| formula | symmetry | method | formation energy [eV/atom] |
|---|---|---|---|
| monoclinic Cu(CO)(HSO4) | P21/c | r2SCAN+rVV10 | -1.06 |